the reaction cyclo[CH(SiI2)CHCHCHCH]* → cyclo[CH(SiI)CHCHCHCH]* + I* on Si-terminated Mo3Si(110)
functional: rev-vdW-DF2
length of the breaking Si-I bond in the transition state: 3.39 Å
abs(ν_imag) at the TS, rigid slab: 46 cm-1
Bader charge on the adsorbate in the transition state (net): -1.71 e
ZPVE correction to the forward barrier height: -0.01 eV

wurtzite-structure ZnO containing 4.17 at.% sodium and 4.17 at.% scandium relative to total cations, stress-free, one quasi-random Zn44Na2Sc2O48 cell
functional: DFT (PBEsol)
remark: not checked against measurements
piezoelectrically stiffened longitudinal sound velocity along the c axis: 6.19 km/s

InGaZnO4 (P2/m), Rh on Ga's site, with its cations ordered, net spin 0 μB at charge +2 and 1 μB at charge +1
functional: r2SCAN meta-GGA
remark: one charge would lose its carrier to a band; this method missed its lab check
(2+/+) CTL above the VBM: -0.03 eV
(2+/+) CTL below the CBM: 1.82 eV

clean alpha-Al2O3 (0001), ordered monolayer of the amine C12H27N (R-NH2 → RNH2*, R = dodecyl)
functional: r2SCAN+rVV10 on rev-vdW-DF2 geometries
remark: not checked against measurements; a small difference, which magnifies errors
reaction energy ΔEr per molecule inserted into the monolayer (from 2.56 to 3.41 molecules/nm², negative if downhill): -2.5 eV
reaction energy ΔEr per molecule inserted into the monolayer (from 3.41 to 5.11 molecules/nm², negative if downhill): -1.8 eV

polar orthorhombic (Pca21) HfO2 with Al on 12.5% of the cation sites and compensating vacancies on 3.12% of the O sites, (111) film at -2% biaxial strain, one quasi-random Hf28Al4O62 cell
functional: r2SCAN+rVV10
remark: not checked against measurements; a more distorted form of the stress-free polar phase is lower
a-axis length: 5.194 Å
b-axis lattice constant: 4.936 Å
c-axis lattice parameter: 4.985 Å

Ge–H bond oxidation in Ge(OH)3-H by aqueous peracetic acid (PAA), 3 further explicit waters, etchant at 1 mol/L, multistep oxidation
functional: ωB97M-V/C-PCM//B3LYP-D4
remark: this method missed its lab check
reactant-complex free energy at 25 °C, referenced to the free reactants: 25.7 kJ mol⁻¹
ΔG(separated reactants → TS1) for Ge-O formation with 2 H transfers at 25 °C: 70.8 kJ mol⁻¹
Gibbs free energy of the intermediate (adduct) relative to the separated reactants at 25 °C: 45.3 kJ mol⁻¹
ΔG of the product complex vs. separated reactants (25 °C): -360.8 kJ mol⁻¹

amorphous SiO2 surface with OH at an areal density of 4.1 nm⁻², Hf atom (in ClHf; bonded to Cl, and to 3 O of the surface) of the adsorbed product of the step O-H* + (O)2HfCl2* → (O)3HfCl* + HCl (earlier: HfCl4 binds at O-H and loses Cl as HCl, then the grafted group loses Cl as HCl to another O-H), coverage 0.69 per nm²
functional: PBEsol ΔSCF on r2SCAN+rVV10 geometries
remark: not checked against measurements; one small patch, and a learned potential made the glass; the surface is metastable, as it has a lower form; the product may have lower forms; less sure for a transition metal in a compound
Hf 4f7/2 CLS relative to Hf coordinated to 4 Cl in an isolated HfCl4 molecule: -1.03 eV

gas-phase ion-pair formation e⁻ + PtHMe3 → PtHMe2⁺ + CH3⁻ + e⁻
functional: ωB97M-V//ωB97X-D3(BJ)
remark: not checked against measurements
thermochemical threshold Eth(0 K): 8.67 eV

the gas-phase ion-pair formation e⁻ + Sn(CF3) → Sn⁺ + CF3⁻ + e⁻
functional: r2SCAN-D4//ωB97X-D3(BJ)
remark: not checked against measurements
thermochemical threshold Eth(0 K): 7.91 eV

gaseous Mg(NH2)2, name: diamidomagnesium
functional: r2SCAN-D4//ωB97X-D3(BJ)
remark: not checked against measurements
vertical ionization energy: 7.96 eV
adiabatic ionization energy: 7.98 eV
EA_adiab: 0.30 eV
vertical photodetachment energy of the anion: 0.82 eV

pyridine adsorbed on bare Al(111), coverage 0.91 per nm², intact
functional: r2SCAN+rVV10
remark: this method missed its lab check
adsorption energy (negative if bound): -0.91 eV

amorphous InGaZnO_x (In/Ga/Zn molar ratio 3/1/2), In atom (bonded to 6 O; 3.44 Å from the defect) at an O vacancy holding one H (charge +1; as H on metal; the missing O was bonded to 3 In and 1 Zn; nearest metals Zn at 1.7 Å, In at 2.2 Å, In at 2.5 Å, In at 2.6 Å and In at 3.4 Å)
functional: HSE06 on r2SCAN geometries
remark: such values missed their lab check, which had only other elements; a learned potential made the glass; includes a lasting rearrangement of the glass
¹¹⁵In quadrupolar coupling constant C_Q: 152 MHz

amorphous InGaZnO_x (In/Ga/Zn molar ratio 3/2/1), O atom (bonded to 3 In and 1 Zn; 3.68 Å from the defect) at interstitial H (charge +1; as a hydroxyl; nearest metals Zn at 2.4 Å, Ga at 2.5 Å, In at 2.6 Å, In at 2.9 Å and Ga at 3.0 Å)
functional: HSE06 on r2SCAN geometries
remark: such values missed their lab check; a learned potential made the glass
C_Q (e²qQ/h) of ¹⁷O: 2.60 MHz

gas-phase reaction Ti(NMe2)3(NEt2) → Ti(NMe2)2(NEt2) + NMe2
functional: ωB97M(2)//PBE0-D3(BJ)
remark: not checked against measurements
bond strength as the dissociation enthalpy at T = 298 K: 342.8 kJ mol⁻¹

gaseous AsMe2(NCO), name: (isocyanato)dimethylarsine
functional: binary-encounter-Bethe (BEB) theory on Hartree-Fock orbitals with an ωB97M-V threshold
remark: not checked against measurements
electron-impact TICS at 10 eV: 0.159 Å²
electron-impact TICS at 12 eV: 0.595 Å²
electron-impact TICS at 15 eV: 1.60 Å²
electron-impact TICS at 20 eV: 4.21 Å²
electron-impact TICS at 30 eV: 8.48 Å²
electron-impact TICS at 50 eV: 12.2 Å²

Mo(110) with half a monolayer of O adsorbed at three-fold hollows in a (2×1) pattern, O atom (bonded to N, and to Mo of the surface) of intact adsorbed NO, coverage 0.89 per nm²
functional: RPBE ΔSCF on r2SCAN+rVV10 geometries
remark: not checked against measurements; a bond of the surface opens
O 1s chemical shift from oxygen bonded to 2 H in the free H2O molecule, vacuum-referenced by adding the adsorbate-free surface's work function: -4.01 eV

4H polytype of SiC (P6₃mc) with boron substituted for 6.25% of its silicon atoms (3.0×10²¹ dopants per cm³), periodic array of neutral dopants, site beside 4 C (hexagonal), at the undoped r2SCAN lattice, site symmetry 3m
functional: r2SCAN meta-GGA
remark: the same calculation in HSE06 missed its lab check; another form is close in energy, and other methods may prefer it
SOC correction to m*_opt for the undoped host with rigid bands filled to the same hole density: 0.0 %

a C dangling bond (backed by three C) near the interface of SiO2 on diamond(111), 0.7 Å into the diamond from interface 1, total charge 0, reaction: C• + H2 → C-H + H
functional: LC-ωPBE
remark: one path at one site in one model; not checked against measurements
forward reaction barrier: 0.67 eV
reverse reaction barrier: 0.74 eV
ΔE = E_final − E_initial: -0.07 eV

threefold-coordinated Si atom bonded to two N and one O, close to the Si4O5N2/Si(001) interface, 1.9 Å into the amorphous Si4O5N2 from interface 1, total charge 0, reaction: Si• + NH3 → Si-NH2 + H
functional: RPBE
remark: one path at one site in one model; the bonds that change differ from those named; the released atom ends up bonded, not free; not checked against measurements
reverse reaction barrier: 0.90 eV

gas-phase reaction CoCp2 + Si(OH)(NH2)3 → Co(OSi(NH2)3)Cp + CpH, second reactant: a molecular model of a silanol on nitride; surface modeled: silicon nitride
functional: r2SCAN-D4//ωB97X-D3(BJ)
remark: not checked against measurements; the new group bends back onto the metal, which a surface may not allow; a ground state's spin is unsure
heat of reaction ΔH at 298 K: 90.7 kJ mol⁻¹

the gas-phase dissociation GePhCl3⁻ → GeCl3⁻ + Ph
functional: ωB97M-V//ωB97X-D3(BJ)
remark: not checked against measurements
energy change on dissociation at 0 K: 1.20 eV

an O vacancy near the interface of amorphous Al2O3 on amorphous SiO2, 5.2 Å into the amorphous Al2O3 from interface 1, at a site bonded to 4 Al, Fermi level at the VBM of amorphous Al2O3, against O2 molecules
functional: r2SCAN meta-GGA
remark: one site in one model; not checked against measurements
formation energy (q = 0): 7.08 eV
formation energy (q = -1): 11.49 eV

surface reaction Ti(CH3)Cl2* → Ti(CH3)Cl* + Cl* on the Al-terminated γ-TiAl(110) surface
functional: rev-vdW-DF2
remark: this method missed its lab check; no saddle was found on the path
Ea along the proposed path (from the adsorbed reactant): 0.39 eV

electron-induced loss of a singly charged chlorine cation from gas-phase AlCl2(OCH2CF3) leaving neutral AlCl(OCH2CF3) and 2 free electrons
functional: B2GP-PLYP-D3(BJ)//ωB97X-D3(BJ)
remark: not checked against measurements
thermochemical threshold Eth(0 K): 17.91 eV